At the r2SCAN+rVV10 level, the MoO$_2$(100) (P4$_2$/mnm)/PrAlO$_3$(10$\bar{1}$4) (R$\bar{3}$c) interface shows a minimum interfacial distance of 1.89 Å and an interfacial dipole of 1.82 eV.